r²SCAN gives Si: the Si(001) surface with 1 Cl, 1 F and 2 H added, structure 5239c7 an energy from the start of 0.05 eV.